First-principles data

According to LAK on r2SCAN geometries, an In atom (with a share of the trapped electrons; neighbours O at 2.15, 2.17, 2.23 and 2.23 Å; nearest metal In at 2.78 Å; 4.21 Å from the defect) at interstitial H (charge -1; as a hydroxyl; nearest metals Ga at 2.3 Å, Zn at 2.5 Å, In at 2.6 Å, In at 2.8 Å and Zn at 2.8 Å) in amorphous InGaZnO_x (In/Ga/Zn molar ratio 3/1/2) (remark: such values missed their lab check, which had only other elements; a learned potential made the glass; it may ionize in a larger cell; metals trap two of the electrons, and in HSE06 such forms are almost never as stable as charge +1) has a ¹¹⁵In quadrupolar coupling constant C_Q of -244 MHz and an EFG tensor asymmetry of 0.57.

At the ωB97X-D3(BJ) level, the gas-phase proton-transfer reaction WO(CH3O)2Cl2 + CH3OH → WO(CH3O)3Cl + HCl shows a ΔS_rxn at 298 K and 1 bar of -3.6 J/(mol K) and a zero-point energy correction to the reaction enthalpy of -10.7 kJ/mol.

At the PBEsol ΔSCF on r2SCAN+rVV10 geometries level, a Cl atom (in Cl3Si; bonded to Si; Cl-Si 2.07 Å; one of 2 alike) of the adsorbed product of the step Si2Cl6 → SiCl3* + SiCl3* (SiCl3 = trichlorosilyl) on clean (10-10)-oriented AlN surface (surface coverage 1.08 nm⁻²) (remark: its lab check passed, but had no case like this; the product may have lower forms) shows a Cl 2p3/2 binding energy (referenced to the vacuum level of the adsorbate-free surface, calibrated to one measured line) of 204.27 eV.

At the RPBE + harmonic transition-state theory on rescaled r2SCAN geometries and vibrations level, iodine interstitial migration in tetragonal N1 Ti2 (space group P42/mnm) (in the direction of most rapid transport, [001]) (remark: not checked against measurements; the lowest interstitial has a host atom off its site, which may take a high barrier to reach; in the undisturbed crystal it would dissolve less, bind to vacancies more strongly and perhaps move faster; the small cell strains the interstitial, raising its energy; the small cell strains the saddle, raising its energy; one saddle of the network is mostly a move of host atoms, with an assumed prefactor; most of the impurity would be trapped at vacancies, so a measured diffusivity would be lower; reaching this path from the most stable site may cost more) shows a log10 of the diffusion coefficient in m²/s at 100 °C of -13.7, a log10 of the diffusion coefficient in m²/s at 400 °C of -11.0, a log10 of the diffusion coefficient in m²/s at 800 °C of -9.8, an apparent activation energy of the diffusion coefficient at 400 °C of 0.45 eV and a log₁₀[D₀/(m² s⁻¹)] at 400 °C of -7.7.

At the r2SCAN+rVV10 with HSE06 band edges level, the ruthenium interstitial in stibnite Sb2S3 (space group Pnma) (under the most favourable growth conditions for the dopant, Δμ_Ru = -1.16 eV relative to the elemental phase) (remark: a lower state may be missing; not checked against measurements) shows an E_form at the VBM (q = -1) of 3.79 eV, an E_form at the VBM (q = -2) of 4.75 eV, an E_form at the VBM (q = -3) of 6.70 eV, an E_form at the VBM (q = -4) of 7.70 eV and a defect formation energy at mid-gap of 1.88 eV.

According to harmonic transition-state theory on RPBE//rev-vdW-DF2, the reaction Al(CH3)3* → Al(CH3)2* + CH3* on Ru(10-15) precovered with 2.4 Me-amd per nm² (1.69 nm² cell, Me-amd: N,N'-dimethylacetamidinate) (remark: an adsorbed state may be short-lived; it may split as it lands; the barrier may be far too high, as the path may not begin at the reactant's lowest pose; may be too fast, as any rise to the separated fragments isn't counted; the reactant is unbound in this method, so this means little) has a base-10 logarithm of the forward reaction rate constant in s⁻¹ at 200 °C of -0.1, a base-10 logarithm of the forward reaction rate constant in s⁻¹ at 300 °C of 2.1 and a base-10 logarithm of the forward reaction rate constant in s⁻¹ at 400 °C of 3.7.

At the rev-vdW-DF2 level, the band of the Mo-Cl stretch of Cl bonded to Mo (one mode per cell) at the reacting site after the step MoO2Cl2 → MoO2Cl* + Cl* on bare monoclinic ZrO2(-111) (1.3 nm² cell) (remark: not checked against measurements; the product may have lower forms) shows an infrared intensity I_⊥ (per cell, field perpendicular to the surface plane) of 23 km/mol.

At the rev-vdW-DF2 level, HF(ads) on RuAl(110) with Al/Ru termination (remark: this method missed its lab check) shows an adsorption energy E_ads (negative = bound) of -0.26 eV.

At the r2SCAN ΔSCF level, a hydrogen–tantalum defect pair (H_{i}–Ta_{Mo}) in 2H-MoS2 (space group P63/mmc) (2H polytype, at the measured lattice, charge 0, atom: Mo with 1 H at 1.83 Å and 6 S at 2.39 to 2.44 Å, 1.8 Å from the defect) (remark: such values missed their lab check, which had only other elements) shows a Mo 3d core-level shift relative to the perfect crystal of 0.33 eV, an initial-state contribution to the Mo 3d core-level shift relative to the perfect crystal of 0.31 eV and a core-hole screening component of the molybdenum 3d XPS chemical shift vs. the defect-free crystal of 0.02 eV.

At the PBEsol on HSE06 geometries level, a gallium–gallium defect pair (Ga_{Ge}–Ga_{Ge}) in argutite (GeO2) (charge 0, spin 1, about Cs symmetry, nucleus: O with 2 Ge at 1.86 to 1.87 Å and 1 Ga at 1.94 Å, 2.71 Å from the atom with the most spin, mean of 2 alike) (remark: not a gapped ground state in this method) shows a ¹⁷O isotropic hyperfine coupling constant of -0.60 MHz, an axial component of the ¹⁷O hyperfine tensor, (A∥ − A_iso)/2 of -2.81 MHz, a ¹⁷O quadrupolar coupling constant C_Q of 6.73 MHz and a Voronoi spin population of the atom of 0.042 electrons.

At the r2SCAN level, θ-CuAl2(001)/WC-type TaN(0001) coincidence interface with Al and Ta terminations respectively, P on an Al site (area per solute 1.08 nm², supercell with 3:15 surface cells, rotation angle 15°, in-plane strains in TaN of 0.1% and -3.7%) (remark: this method missed its lab check; an idealized interface, with no sites tried inside the TaN; may depend strongly on the coverage; the host has moments that may be an artifact; the conductor would break within itself first; the fracture surfaces are metastable) shows a ΔW_sep per solute atom (Rice-Wang), solute on the CuAl2 fracture surface, negative for embrittlement of -1.18 eV and a solute-induced change in the work of separation per unit area, with the solute left on the CuAl2 fracture surface of -0.18 J/m2.

At the HISS level, a Si dangling bond (backed by three Si, a centre of the Pb family) with added O near the interface of interface model 3 of SiO2 on Si(001) (0.9 Å deep in Si, measured from interface 1) (remark: one site in one model; a lower structure may be missing; the passivant also bonds to other atoms; includes a wider rearrangement of the stack; its rebonding leaves an atom further out short of a bond; the same calculation in HSE06 missed its lab check) shows a (+1/0) charge transition level above the Si VBM of 0.38 eV.

At the transition-state theory with Eckart tunneling on CCSD(T)//ωB97X-D3(BJ) level, the gas-phase protolysis Ta(OH)2I3 + H2O → Ta(OH)3I2 + HI (remark: the same calculation in ωB97M-V missed its lab check on rates; overstated, as the saddle lies below the reactants; its basis overbinds saddles with such heavy atoms, so the barrier is probably too low) shows a log10 of the high-pressure-limit rate constant (cm³ molecule⁻¹ s⁻¹) at 100 °C of -13.8, a log10 of the high-pressure-limit rate constant (cm³ molecule⁻¹ s⁻¹) at 200 °C of -13.9, a log10 of the high-pressure-limit rate constant (cm³ molecule⁻¹ s⁻¹) at 300 °C of -13.9 and a log10 of the high-pressure-limit rate constant (cm³ molecule⁻¹ s⁻¹) at 400 °C of -13.9.

According to PBEsol, perovskite NaTaO3 ((110) film at +2% biaxial strain, space group Pna21, pseudocubic axes a ≤ b) (remark: not checked against measurements; functionals disagree on how polar it is) has an avg. Ta polar shift ∥ a of 0.000 angstrom, a mean Ta polar displacement along the b axis of 0.000 angstrom and an average polar shift of Ta in the c direction of 0.069 angstrom.

At the rev-vdW-DF2 level, the surface step Al(CH3)2Cl(ads) → Al(CH3)Cl(ads) + CH3(ads) on Al/Ni-terminated NiAl(110) with a preadsorbed acac coverage of 2.4 nm⁻² (1.64 nm² cell, acac: acetylacetonate) (remark: this method missed its lab check on clean surfaces' barriers; the saddle has no imaginary mode on a rigid slab; the clean surface's cell may differ in width) shows a ΔE_TS relative to the clean surface (gas-phase reference for both) of 0.32 eV.

At the HSE06 ΔSCF on r2SCAN+rVV10 geometries level, an O atom (in CH5O3Si; bonded to H and O; accepting an H bond from O, donating an H bond to O) of the adsorbed product of the step O-SiH2Me* + O3 → O-SiHMe(OOOH)* (earlier: SiH3Me binds at O-H and loses H as H2) on α-cristobalite SiO2(101) surface with 4.9 single silanol groups per nm² (surface coverage 0.61 nm⁻²) (remark: not checked against measurements; the product may have lower forms; less sure, as electrons probably drifted into a level that the hole pulls down) shows an O 1s core-level shift (CLS) from O bonded to O in the free O3 molecule of -2.21 eV.

According to PBE0-D3(BJ)/SMD//B3LYP-D4 with 12 explicit outer waters, the aqueous ligand exchange [Ce(H2O)8]³⁺ + C5H7NO4²⁻ → [Ce(C5H7NO4)(H2O)5]⁺ + 3 H2O (ligand, in any protonation state: L-glutamate) (remark: the same calculation in ωB97M-V/SMD missed its lab check; the method's mean absolute error on like measurements is 3.3 log units) has a log10 of the association constant at 25 °C of 10.7.

According to PBE0-D3(BJ)//ωB97X-D3(BJ), a ligand-transfer intermediate in the gas-phase reaction Ti(CH3)Cl3 + AlH(CH3)2 → TiH(CH3)Cl2 + Al(CH3)2Cl (singlet state, after bond formation but before bond cleavage) (remark: not checked against measurements) has a relative enthalpy at 298 K (vs. separated reactants) of -94.8 kJ/mol.

According to r2SCAN, niobium interstitial migration in hexagonal C2 Si1 Ti3 (space group P63/mmc) has a QTAIM charge of Nb in the ground-state configuration of 1.41 e, a magnetic moment of the niobium atom in the minimum-energy configuration of 0.02 μB, a defect relaxation volume in the ground state of 16.5 Å3, a shortest Nb–C interatomic distance in the most stable configuration of 2.15 angstrom and a shortest Nb–Si interatomic distance in the most stable configuration of 2.71 angstrom.

According to r2SCAN+rVV10, Pd(100) + 3.3 Cl/nm² (adsorbed on the bare surface) (1.21 nm² slab cell) (remark: its electronic state is in doubt; r2SCAN+rVV10's magnetism here may be an artefact) has a total number of ruptured back bonds in the cell of 0.

According to HSE06, a lithium–iron defect pair (Li_{i}–Fe_{Ga}) in monoclinic Ga2O3 (lowest-energy structure taken separately for each charge) (remark: the supercell may bias an open shell's anisotropy; not checked against measurements) has a dE_f/dε_∥ ((001) biaxial strain, tension positive, charge state +1, E_F = E_VBM) of -175 meV/% and a linear coefficient of E_f(ε) for uniaxial stress in the [100] direction, ε > 0 in tension, charge state +1, ε_F at the VBM of -101 meV/%.

At the transition-state theory on RPBE//r2SCAN+rVV10 level, the reaction O-H* + O-Zr(OH)3* → (O)2Zr(OH)2* + H2O (condensation; following O-H* + ZrCl4 → O-ZrCl3* + HCl and then O-ZrCl3* + H2O → O-ZrCl2(OH)* + HCl and then O-ZrCl2(OH)* + H2O → O-ZrCl(OH)2* + HCl and then O-ZrCl(OH)2* + H2O → O-Zr(OH)3* + HCl; the grafted Zr is bonded to two O and one OH of the surface) on monoclinic HfO2(-111) ALD starting surface with 2.3 terminal hydroxyls and 2.3 bridging hydroxyls (OH) per nm² (in-plane supercell area 1.31 nm²) (remark: not checked against measurements; the products lie above the transition state) shows a common logarithm of the reaction rate constant over the barrier (s⁻¹) at T = 100 °C of -0.7, a common logarithm of the reaction rate constant over the barrier (s⁻¹) at T = 200 °C of 1.9, a common logarithm of the reaction rate constant over the barrier (s⁻¹) at T = 300 °C of 3.5 and a common logarithm of the reaction rate constant over the barrier (s⁻¹) at T = 400 °C of 4.7.

At the PBEsol ΔSCF on r2SCAN+rVV10 geometries level, an F atom (bonded to Sn of the surface) of reacted MoF6 (split into F5Mo (on O and Sn) and F (on Sn)) on bare (110) surface of rutile SnO2 (surface coverage 0.78 nm⁻²) (remark: its lab check passed, but had no case like this; other products may be lower) shows a F 1s binding energy (referenced to the vacuum level of the adsorbate-free surface, calibrated to one measured line) of 689.58 eV.

At the HSE06 level, Ti on La's site in hexagonal La2O3 (space group P-3m1) (net spin 1 μB at charge 0 and 0 μB at charge -1, in a metastable form at charge -1) (remark: a lower electronic state was found; the host also self-traps holes; such values missed their lab check) shows an emission FWHM at 0 K for hole capture in charge state -1 of 0.49 eV.